According to r2SCAN+rVV10, initially adsorbate-free p(2×2) buckled-dimer Si0.5Ge0.5(100), bearing 6.5 adsorbed HF per nm² (1.23 nm² surface cell) (remark: a rebuilt layer, which a real surface needn't reach; from a provisional projection; one random arrangement of the alloy) has a mean ICOHP of the intact back bonds to Ge, Si after the modification (surface Ge bonded to 1 H of the added atoms) of -5.23 eV.